Simulation summary

With r2SCAN+rVV10, we obtain for N_O (3-fold site) in MgPbSn2O6 (#146) (1/18 substitution) (remark: doubtful: it includes the strain energy of another functional's geometry) a ΔE_sub of 4.4 eV.
Calculations on a fergusonite LuTaO4(010) slab (#15) (film thickness 10.9 Å) with HSE06@PBE yield a theoretical lowest direct bandgap of 5.666 eV.
With r2SCAN+rVV10, we obtain for a nanosheet of GeSb2Te4 (#160) (1 ML) (remark: doubtful) an electron affinity (EA) of 4.2 eV.
Experimentally, TiO2 (phase not stated) has an electron affinity of 4.2 eV (approximate, solar cell photoanode). Calculations on a brookite TiO2(010) slab (#61) (film thickness 4.6 Å) with WC yield an electron affinity (EA) of 4.9 eV.